Calculated properties

| formula | system | functional | remark | segregation energy from the same sort of site in bulk MoSi2 (negative if bound) at the most stable site [eV] |
|---|---|---|---|---|
| B substituting for Si at the (112)[1-10] symmetric tilt grain boundary in C11b MoSi2 | 1.22 solute atoms per nm² | PBEsol | not checked against measurements | -1.31 |